DFT results

Calculations on Mg3Zn3S5Te (P3m1) with PBE yield an enthalpy of formation of -1.01 eV atom⁻¹.
With PBE+U, we obtain for silver manganese nickel fluoride (AgMnNiF6) (P42nm, #102) a largest local spin magnetic moment μ_spin of 4.310 μ_B.
Calculations on PbF2 (Fm-3m) (+1.2% biaxial strain in the (001) plane) with GW (G0W0@PBE) yield a calculated direct gap Eg,dir of 6.478 eV. As measured, unstrained PbF2 (cubic, Fm-3m) has a band gap of 5.0 eV.
With r2SCAN+D4, we obtain for Ga2NAs (Cm, #8) (-1% (001) biaxial strain) a density of states N(E) averaged over approximately EF ± 0.4 eV of 0.057 states/eV per atom.